DFT results

With r2SCAN, we obtain for Ti$_{2}$GaN MAX phase (uniaxially strained by +1.5% along [0001]) a volume of 13 Å³/atom.
With r2SCAN, we obtain for MnCo3Al2 (P-3m1) a formation energy of -0.4 eV/atom.
Calculations on Hf$_{2}$Fe$_{6}$B (Fm$\bar{3}$m, no. 225) with PBEsol yield a volume of 12 Å³/atom.
Calculations on Rb2Ge2PAs (P3m1) with r2SCAN yield a shear modulus (Hill average) of 23.82 GPa, a Young's modulus (Hill average) of 58.72 GPa, an elastic constant C11 of 71.96 GPa, an elastic constant C12 of 23.39 GPa and an elastic constant C13 of 18.61 GPa.
With sX-LDA, we obtain for Pb2SnS3 (Pmmn) (+0.5% biaxial strain in the (001) plane) a computed smallest direct gap of 0.891 eV.
Calculations on LuNiP2 (P4/nmm) with MACE-MPA-0 (machine-learned potential) (remark: without LO-TO splitting) yield a highest zone-center phonon of 327 cm-1.
With PBEsol0, we obtain for In$_{2}$Al$_{5}$Sb$_{6}$As (R3m, no. 160) (under biaxial strain of -4.5% in the (0001) plane, other dimensions fixed) a computed band gap of 1.5 eV.
Calculations on La$_{4}$In$_{3}$ (R$\bar{3}$, no. 148) with PET-MAD-S 1.6 (machine-learned potential) yield an elastic constant C11 of 52.80 GPa, an elastic constant C12 of 41.67 GPa, an elastic constant C13 of 31.90 GPa, an elastic constant C33 of 62.18 GPa and an elastic constant C44 of -4.86 GPa.